First-principles data

Task: estimate the r²SCAN with a full core hole result for an O atom (of a hydroxyl; neighbours In at 2.20 Å (which has 5 O), In at 2.22 Å (5 O), In at 2.40 Å (6 O); H at 1.003 Å; 1.0 Å from the defect) at interstitial H (charge +1; as a hydroxyl; nearest metals In at 2.6 Å, Ga at 2.7 Å, In at 2.7 Å, In at 2.8 Å and In at 2.8 Å) in amorphous oxide with a metal composition of In:Ga:Zn = 3:1:1 (1 eV broadening, energy scale calibrated to ZnO's measured peak) (remark: such values missed their lab check; a learned potential made the glass).
Answer: O K-edge onset energy (σ = 0.25 Mb) 532.64 eV, center of gravity of the O K-edge absorption from 528 to 548 eV 539.45 eV, O K-edge NEXAFS peak position (1st of 4) 534.1 eV, O K-edge absorption peak energy (2nd of 4 peaks) 536.3 eV, O K-edge XANES peak position (peak 3 of 4) 539.7 eV and O K-edge XAS peak position (4th of 4 peaks) 546.5 eV